Calculated properties

## C13H8N2OTe in C2
r2SCAN+rVV10 results
average Bader charge of C: 0.14 e
average Bader charge of H: 0.07 e
average Bader charge of O: -1.18 e
average Bader charge of N: -1.30 e
average Bader charge of Te: 1.37 e

## La5Pd2Au2 in Cmce
DFT-r2SCAN results
average Bader charge of La: 1.32 e
average Bader charge of Pd: -1.60 e
average Bader charge of Au: -1.71 e